Simulation summary

amorphous Ga-Zn oxide (Ga:Zn = 1:2), O atom (bonded to 1 Ga and 2 Zn; 2.94 Å from the defect) at an O vacancy holding one H (charge +1; as H on metal; the missing O was bonded to 1 Ga and 3 Zn; nearest metals Ga at 1.7 Å, Zn at 2.2 Å, Zn at 2.3 Å, Zn at 2.6 Å and Zn at 3.4 Å)
functional: r2SCAN
remark: not checked against measurements; a learned potential made the glass; without the cell's charged background, about 0.2 eV higher per unit of positive charge; with the core hole its sign may differ
O 1s binding energy shift without final-state effects, relative to the O average in the defect-free film: 0.26 eV
initial-state O 1s core-level binding energy shift relative to the same atom in the defect-free structure: -0.03 eV

V_Ge near the SiO2/Si0.75Ge0.25(110) interface with Si0.75Ge0.25 coherently strained to Si, depth in Si0.75Ge0.25 = 8.7 Å relative to interface 1, first-shell neighbours 2×Ge, 2×Si
functional: HISS
remark: one site in one model; shallow levels aren't counted
charge state with minimum formation energy at the Si0.75Ge0.25 VBM: 1 e
q(E_F = E_CBM), Si0.75Ge0.25: -1 e

hydroxylated bixbyite Y2O3(111), with 3.1 bridging OH per nm², reaction O-Y(MeCp)2* + H2O → O-Y(MeCp)(OH)* + MeCpH (co-reactant's ligand exchange; following O-H* + Y(MeCp)3 → O-Y(MeCp)2* + MeCpH; the grafted Y is bonded to one O and one OH of the surface), 1.94 nm² cell
functional: transition-state theory on rev-vdW-DF2//r²SCAN+rVV10
remark: r2SCAN+rVV10 missed its lab check on barriers; the barrier may be largely the molecule's release from another site; the products lie above the transition state
log₁₀ of the first-order rate constant for reaction from the adsorbed state, in s⁻¹, at 400 °C: 7.1

product complex of the gas-phase ligand exchange Ru(acac)2(CO)2 + SiH2I2 → Ru(acac)I(CO)2 + SiH2IOC(CH3)(CHC(CH3)(O)), singlet; acac: acetylacetonate
functional: ωB97X-D3(BJ)
Ru-O bond length (bond that breaks during the reaction): 4.12 Å
Ru-O Mayer bond order (bond broken by the reaction): 0.00
Si-I bond length (bond that breaks during the reaction): 3.73 Å
Si-I Mayer bond order (bond broken by the reaction): 0.06
Ru-I internuclear distance for the bond formed in going from reactants to products: 2.67 Å
bond order (Mayer) of the Ru–I bond formed on going from reactants to products: 0.90

nitrogen on the oxygen site near the interface of a-SiO2 on a-InGaZnO4, 3.0 Å into the amorphous InGaZnO4 from interface 1, at a site bonded to 1 Ga + 1 In + 2 Zn, Fermi level at the VBM of amorphous InGaZnO4, against N2 molecules and O2 molecules
functional: HISS
remark: one site in one model; includes a wider rearrangement of the stack; not converged with the cell's size; an unsure charge correction; not checked against measurements
defect formation energy in charge state +5: -9.60 eV
defect formation energy in charge state +4: -5.99 eV

HfSiO4 in I41/amd, Sc on Hf's site, charge +1, spin 1, about C1 symmetry
functional: DD-PBE0 on HSE06 geometries
remark: a lower, rearranged state exists
sum of Hf atomic spin populations: -0.03 electrons
sum of O atomic spin populations: 2.06 electrons
sum of Sc atomic spin populations: -0.01 electrons
sum of Si atomic spin populations: -0.03 electrons

fluorinated m-HfO2(-111) with 18.3 F/nm², reaction Hf(tfac)3* + F* → Hf vacancy + HfF(tfac)3(g) (tfac = trifluoroacetylacetonate) at a top Hf atom (originally bonded to 6 F; already out on the surface, 6.3 Å from its lattice site), surface: rebuilt, cell area: 1.31 nm²
functional: r²SCAN+rVV10
remark: not checked against measurements; a state may be metastable; crowded by its periodic images; the surface has many rebuilt forms, and lower ones may exist; the surface is metastable, as it has a lower form
desorption energy (E_des) of the etch product: 3.32 eV

gas-phase ligand-exchange TS for GeH2Cl2 + BH3 → GeH3Cl + BH2Cl, reaction path with spin multiplicity 1
functional: ωB97X-D3(BJ)
interatomic distance R(B-Cl) of the incipient bond: 1.99 Å
Mayer bond index for the forming B-Cl bond: 0.71

dinickel silicide in Pnma, Ir-on-Si substitution (Ir_Si), Δμ_i ≤ 0 and vacancy E_f ≥ 0 as the only bounds on the rich limits, no limits from other compounds
functional: r2SCAN
remark: not checked against measurements
Ir impurity formation energy in the Ni-rich limit, referenced to bulk Ir: 1.09 eV
Ir impurity formation energy in the Si-rich limit, referenced to bulk Ir: 2.67 eV

bare InAs(110), reaction H2S → SH* + H* (dissociative adsorption), 1.57 nm² cell
functional: transition-state theory on rev-vdW-DF2//r²SCAN+rVV10
remark: r2SCAN+rVV10 missed its lab check on barriers
log₁₀ of the first-order rate constant for reaction from the adsorbed state, in s⁻¹, at 300 °C: 5.8
log₁₀ of the first-order rate constant for reaction from the adsorbed state, in s⁻¹, at 400 °C: 6.8

ZrSi2 in Cmcm, free-standing 4.71 nm thick (010) film, 31 atomic layers, both faces Si-terminated and cut 2.14 Å above the next Zr layer
functional: PBEsol + non-self-consistent spin-orbit coupling on rescaled r²SCAN geometries
electronic density of states at the Fermi energy, N(E_F): 0.309 states/(eV atom)

a shorted capacitor of tetragonal (P4mm) PbZr0.5Ti0.5O3 (001) between SrO-ended SrVO3(001) electrodes, 17 cation planes thick, ending in (Zr,Ti)O2, ordered alloy, cubic perovskite SrVO3 strained to fit the film, abrupt single-domain model
functional: r²SCAN+rVV10
remark: not checked against measurements
lower principal epitaxial strain of the electrode on the film (tensile positive): 4.4 %
algebraically larger principal strain of the electrode made commensurate with the film (compression negative): 4.4 %

reaction in which peracetic acid oxidizes the Ge–Si bond of the SiGe model cluster Ge(GeH3)(SiH3)(OH)–SiH3 in water, stepwise oxidative pathway, 1 M etchant, 3 added explicit waters
functional: PBE0-D3(BJ)/SMD//B3LYP-D4
remark: this method missed its lab check; the vibrations don't confirm a saddle; ωB97M-V's barriers for Ge and SiGe are far above those from measured etch rates
log10 of the per-bond transition state theory rate in s⁻¹ at 25 °C in 1 M etchant: 0.2

trimolybdenum silicide in Pm-3n, potassium impurity atoms dissolved, Δμ_i ≤ 0 and vacancy E_f ≥ 0 as the only bounds on the rich limits, no limits from other compounds
functional: RPBE on r²SCAN geometries
remark: the same calculation in r2SCAN missed its lab check
equilibrium activation energy Q for diffusion via Mo vacancies in the Mo-rich limit, measured from its lowest-energy site: 3.78 eV
equilibrium activation energy for diffusion by the Mo vacancy mechanism, relative to its most stable site (Si-rich limit): 3.37 eV

free h-BN monolayer in vacuum, one impact of a neutral 25 eV Ar atom, normal impact, line of incidence missing the top N by 0.08 Å and the top B by 1.38 Å, substrate at 0 K, z measured downward from the highest host atom, z < 0 above
functional: r²SCAN molecular dynamics
remark: one trajectory, not a mean
distance between the projectile and the closest atom at time 1.2 fs: 3.37 Å
distance between the projectile and the closest atom at time 7.1 fs: 2.73 Å
distance between the projectile and the closest atom at time 13 fs: 2.12 Å
distance between the projectile and the closest atom at time 20.6 fs: 1.73 Å
distance between the projectile and the closest atom at time 42.1 fs: 2.25 Å
distance between the projectile and the closest atom at time 82.1 fs: 2.19 Å

α-Al2O3(0001) (hydroxylated, bridging OH: 15.3 nm⁻²), band of the bend of OH bonded to two Al (2 modes per cell) at the reacting site after the step O-H* + O-SiMe2(NMe2)* → (O)2SiMe2* + HNMe2 (earlier: SiMe2(NMe2)2 binds at O-H and loses NMe2 as HNMe2), A_cell = 1.4 nm²
functional: PBEsol
remark: not checked against measurements; the product may have lower forms; less sure, as it couples to atoms that were held; rough, from few k-points
I_IR per cell (in-plane, x + y): 620 km/mol